Calculated properties

compound & system & method & mean P–O distance (defect P to 4 O neighbours) [Å] \\
\hline
zircon-type ZrSiO$_{4}$ & point defect $\mathrm{P_{Si}}$, charge state +1, D$_{2d}$ symmetry & HSE06 at r²SCAN's lattice & 1.539 \\